silicon(IV) oxide in P42/mnm, #136, rutile-type, tension parallel to [110] (other stress components fully relaxed) / r2SCAN (remark: past the first instability in r2SCAN) / shortest Si-O distance (among the unstrained crystal's neighbours, at the highest stress) 1.71 Å / longest Si-O distance (among the unstrained crystal's neighbours, at the highest stress) 2.22 Å